Simulation summary

DFT (r2SCAN) gives bismuth impurity at the CSL Σ5 (310)[001] symmetric tilt boundary in fcc gold (solute coverage of one atom per 0.54 nm²) (remark: not checked against measurements) a free-surface segregation energy from a substitutional site in bulk Au (negative if bound) (solute at its most stable site on either fracture surface) of -1.69 eV.